Computed values

KBS<sub>2</sub> (potassium metathioborate) in #167, cesium atom occupying a potassium lattice site, 1 out of 6
functional: DFT-HSE06
substitution energy E<sub>sub</sub>: 0.01 eV

ordered Sn<sub>0.5</sub>Ge<sub>0.5</sub>S<sub>0.375</sub>Se<sub>0.625</sub> in #6, phosphorus atom occupying a sulfur lattice site (site 2 of 3), 1 out of 6
functional: DFT-HSE06
calculated width of the largest electronic gap close to E<sub>F</sub>: 0.919 eV
calculated energy of the lowest unoccupied state relative to the highest occupied state: 0.000 eV

SrHI (strontium hydride iodide) in #129, two-dimensional (2D) nanosheet, 1-layer
functional: rVV10
cleaving energy: 0.32 J/m²

Ti-Mo-Ru compound Ti<sub>2</sub>Mo<sub>2</sub>Ru in #139, zirconium atom occupying a titanium lattice site, 1 out of 10
functional: TM
remark: doubtful: it includes the strain energy of another functional's geometry
substitution energy E<sub>sub</sub>: 0.45 eV

Mo<sub>2</sub>C (dimolybdenum carbide) in #162, gold atom occupying a molybdenum lattice site, 5.56% Au substitution
functional: r2SCAN+SOC
electronic DOS in a window of about ±0.4 eV centered on the Fermi energy: 0.572 states/eV per atom

Mg-Pd-Zn compound Mg<sub>4</sub>PdZn<sub>2</sub> in #166, (0001) surface, 7.2 Å thick film
functional: DFT-HSE06
remark: doubtful: it includes the strain energy of another functional's geometry
surface energy σ: 0.77 J/m²

ordered PdIn<sub>0.5</sub>Ga<sub>0.5</sub>(10-10) surface in #194, 10.8 Å thick film
functional: optPBE-vdW
WF: 4.57 eV

Hf-Fe-Au compound Hf<sub>5</sub>Fe<sub>2</sub>Au in #140, neutral iron on the gold site, 32-atom cell, μ<sub>i</sub> = μ<sub>i</sub>(pure element)
functional: r2SCAN+rVV10
remark: doubtful: it includes the strain energy of another functional's geometry
E<sub>form</sub>: 2.34 eV

YS<sub>2</sub> (yttrium disulfide) in #14
functional: PET-MAD-S 1.6 (machine-learned potential)
lowest zone-center optical phonon frequency (negative if imaginary): 84.66 1/cm

hafnium tantalum niobium sulfide (HfTaNb<sub>2</sub>S<sub>8</sub>) in #12
functional: DFT (LDA)
electronic DOS in a window of about ±0.4 eV centered on the Fermi energy: 0.381 states/eV per atom

scandium tantalum niobium carbide (Sc<sub>3</sub>TaNb<sub>2</sub>C<sub>6</sub>) in #12, (010) surface, 14.3 Å thick film
functional: DFT-PBEsol
WF: 3.76 eV

Rh-Pd-Al compound Rh<sub>2</sub>PdAl<sub>3</sub> in #123
functional: DFT-PBEsol
elastic modulus C<sub>33</sub>: 228.2 GPa
elastic modulus C<sub>44</sub>: 109.8 GPa
Voigt-Reuss-Hill Poisson ratio ν<sub>VRH</sub>: 0.316

1T-vanadium diselenide
functional: OFR2
net spin moment: 0.35 μB per atom

indium gallium aluminum phosphide (InGa<sub>3</sub>Al<sub>2</sub>P<sub>6</sub>) in #5, neutral indium on the aluminum site, 36-atom cell, μ<sub>i</sub> = μ<sub>i</sub>(pure element)
functional: DFT-r2SCAN
E<sub>form</sub>: 0.91 eV

Ta-Ru-Co-Pt compound TaRuCoPt in #47, rhodium atom occupying a cobalt lattice site, 1 out of 8
functional: DFT (LDA)
electronic DOS in a window of about ±0.4 eV centered on the Fermi energy: 0.777 states/eV per atom

scandium gallium oxide (Sc<sub>3</sub>GaO<sub>6</sub>) in #36, indium atom occupying a gallium lattice site, 1 out of 4
functional: DFT-HSE06
calculated width of the largest electronic gap close to E<sub>F</sub>: 5.196 eV
calculated energy of the lowest unoccupied state relative to the highest occupied state: 5.196 eV